PET-OMAD-S (machine-learned potential) predicts that IrPtGeSi [Pm] has a VRH shear modulus G of 73.26 GPa, a VRH-averaged elastic modulus E of 194.1 GPa, a VRH Poisson's ratio of 0.325, an isotropic aggregate VP of 4.590 km s⁻¹, an isotropic aggregate VS of 2.338 km s⁻¹ and a θD from the mean sound velocity of 315.4 K.
PET-OMAD-S (machine-learned potential) predicts that Cs4HgP2 [R-3m] has a VRH shear modulus G of 6.23 GPa, a VRH-averaged elastic modulus E of 16.38 GPa, a C11 of 23.33 GPa, a C12 of 10.36 GPa, a C13 of 8.02 GPa and a C33 of 34.76 GPa.
GGA-PBEsol predicts that Ca3GeO [Pm-3m] (using the Ca3PbO cell parameters) has a VRH shear modulus G of 43.25 GPa, a VRH-averaged elastic modulus E of 97.86 GPa, a C11 of 97.36 GPa, a C12 of 17.69 GPa and a C44 of 45.69 GPa.
MACE-MPA-0 (machine-learned potential) gives SnSi5C6 [R3] a VRH shear modulus G of 133.5 GPa, a VRH-averaged elastic modulus E of 324.9 GPa, a C11 of 394.3 GPa, a C12 of 111.2 GPa, a C13 of 68.50 GPa and a C33 of 434.5 GPa.
PET-OMat-S (machine-learned potential) gives ordered In0.5Al0.5Sb [R3m] (using the GaAlSb2 cell parameters) a VRH shear modulus G of 17.75 GPa, a VRH-averaged elastic modulus E of 48.82 GPa, a C11 of 93.99 GPa, a C12 of 52.89 GPa, a C13 of 47.75 GPa and a C33 of 100.9 GPa.
PET-OMat-S (machine-learned potential) gives HfTaFe4 [P6_3mc] a VRH shear modulus G of 65.12 GPa, a VRH-averaged elastic modulus E of 163.1 GPa, a C11 of 189.6 GPa, a C12 of 52.85 GPa, a C13 of 69.41 GPa and a C33 of 233.4 GPa.
SevenNet-l3i5 (machine-learned potential) predicts that Cu2AlGaO4 [P312] has a VRH shear modulus G of 62.61 GPa, a VRH-averaged elastic modulus E of 166.0 GPa, a max. Γ phonon freq. (computed cell) of 738.9 cm^-1 and an energy per atom referenced to the P-3m1 atomic arrangement of -5.110 meV per atom.
PET-OMat-S (machine-learned potential) gives CdVO2Se [P4/mmm] a VRH shear modulus G of 48.30 GPa, a VRH-averaged elastic modulus E of 124.7 GPa, a C11 of 291.5 GPa, a C12 of 131.9 GPa, a C13 of 20.88 GPa and a C33 of 111.6 GPa.
PET-OMAD-S (machine-learned potential) predicts that CsPbI3 [Pm-3m] (using the CsPbBr3 cell parameters) has a VRH shear modulus G of 12.59 GPa, a VRH-averaged elastic modulus E of 33.98 GPa, a C11 of 94.53 GPa, a C12 of 9.40 GPa, a C44 of 3.75 GPa and a VRH Poisson's ratio of 0.350.
rev-vdW-DF2 gives rhombohedral graphite (C) [R-3m] (initial structure: C2/m) a VRH shear modulus G of 116.6 GPa, a VRH-averaged elastic modulus E of 281.1 GPa, a C11 of 1059 GPa, a C12 of 189.7 GPa, a C13 of -3.95 GPa and a C33 of 40.48 GPa. In the lab, C (diamond, Fd-3m) shows a shear modulus of 533.4 GPa and a Young's modulus of 1000 GPa (type IIa).
PET-OMat-S (machine-learned potential) predicts that CdHg2Zn5Te8 [Pm] has a VRH shear modulus G of 17.46 GPa, a VRH-averaged elastic modulus E of 45.49 GPa, a VRH Poisson's ratio of 0.302, an isotropic aggregate VP of 3.201 km s⁻¹, an isotropic aggregate VS of 1.704 km s⁻¹ and a θD from the mean sound velocity of 178.3 K.
GGA-PBEsol predicts that Ga2AlP3 [I-4m2] (using the Ga2AlAs3 cell parameters) has a VRH shear modulus G of 45.04 GPa, a VRH-averaged elastic modulus E of 103.0 GPa, a C11 of 113.8 GPa, a C12 of 5.50 GPa and a C13 of 25.34 GPa.
MACE-MPA-0 (machine-learned potential) predicts that PdAg5Sn2 [Pmm2] has a VRH shear modulus G of 19.60 GPa, a VRH-averaged elastic modulus E of 53.89 GPa, a VRH Poisson's ratio of 0.375, an isotropic aggregate VP of 3.178 km s⁻¹, an isotropic aggregate VS of 1.421 km s⁻¹ and a θD from the mean sound velocity of 179.2 K.
PET-OMat-S (machine-learned potential) predicts that InVCSn [P3m1] has a VRH shear modulus G of 14.06 GPa, a VRH-averaged elastic modulus E of 39.15 GPa, a C11 of 64.08 GPa, a C12 of 44.83 GPa, a C13 of 60.77 GPa and a C33 of 141.0 GPa.
MACE-MPA-0 (machine-learned potential) gives Hf2Ti2NbN5 [Cm] a VRH shear modulus G of 116.3 GPa, a VRH-averaged elastic modulus E of 303.7 GPa, a VRH Poisson's ratio of 0.306, an isotropic aggregate VP of 6.628 km s⁻¹, an isotropic aggregate VS of 3.503 km s⁻¹ and a θD from the mean sound velocity of 527.6 K.
GGA-PBEsol gives MgZnGe2O6 [R3] a VRH shear modulus G of 81.33 GPa, a VRH-averaged elastic modulus E of 211.9 GPa, a C11 of 355.2 GPa, a C12 of 147.5 GPa and a C13 of 90.59 GPa.